First-principles data

compound, symmetry, theory, remark, relative total energy (P-31m phase taken as zero) [meV per atom]
Fe2N, P-3m1, SCAN, doubtful: it includes the strain energy of another functional's geometry, 32.10
AgCu8, R-3, EAM (force field), -, -0.22